First-principles data

With PBEsol+DMFT at 600 K with a fixed double counting, we obtain for NiCo5Hf2B2 (space group P4/mbm, tetragonal) (double counting: fixed, kelvin: 600) a relative DMFT spectral weight of the magnetic ions at the poorer gap edge (taken as 0 for no gap or a gap set by a wide band) of 0.0 %.